## anatase TiO2 [I4_1/amd], Ni-for-Ti substitution, charge -1, spin 1/2, about D2d symmetry, nucleus: Ti with 6 O at 1.93 to 2.03 Å, 2.99 Å from the atom with the most spin, mean of 4 alike
hybrid DFT (HSE06) results
remark: hardly checked against measurements for such a metal
⁴⁷Ti isotropic hyperfine coupling constant: 0.34 MHz
dipolar hyperfine constant T for ⁴⁷Ti (A∥ = a_iso + 2T): -0.20 MHz